Computed values

| compound | space group | system | theory | remark | result |
|---|---|---|---|---|---|
| cubic platinum dialuminide | Fm-3m, #225 | migration of the I interstitial, ground state I on a Pt site with the Pt atom pushed out, 1 bar I2, dilute limit, no compound formation | RPBE + harmonic transition-state theory on rescaled r²SCAN geometries and vibrations | not checked against measurements; the lowest interstitial has a host atom off its site, which may take a high barrier to reach; in the undisturbed crystal it would dissolve less, bind to vacancies much more strongly and perhaps move faster | log₁₀ of the permeability Φ (atoms m⁻¹ s⁻¹) at 100 °C -46.1; log₁₀ of the permeability Φ (atoms m⁻¹ s⁻¹) at 400 °C -17.3; log₁₀ of the permeability Φ (atoms m⁻¹ s⁻¹) at 800 °C -4.0 |
| bare anatase TiO2(101) | - | reaction AlCl3 → AlCl2* + Cl* (dissociative adsorption), 1.16 nm² supercell | r²SCAN+rVV10 | not checked against measurements | ΔE_ads of the pre-reaction complex (negative when bound) -2.74 eV; reaction energy relative to the separated reactants -2.65 eV; reaction energy referenced to the separated reactants, for the most favorable site found -2.81 eV |
| oxidative reaction of H2SO5 with the Ge–H bond of Ge(SiH3)3–H (a molecular model of SiGe) in aqueous medium | - | +3 explicit H2O, [preassociated etchant] = 1 M, one-step oxidation | ωB97M-V/C-PCM//B3LYP-D4 | this method missed its lab check; B3LYP-D4 and ωB97M-V disagree, so the saddle may be misplaced; probably too high, as this functional overestimates saddles with a long O-O bond; ωB97M-V's barriers for Ge and SiGe are far above those from measured etch rates | ΔG‡(25 °C, largest rise from reactants or any earlier minimum) 137.4 kJ/mol; log10 of the reaction rate per bond in 1/s from the Eyring equation at 25 °C with the preassociated etchant complex at 1 M -11.3 |
| gaseous AuBr3 | - | name: gold tribromide | r²SCAN-D4//ωB97X-D3(BJ) | - | EA_ad 4.25 eV |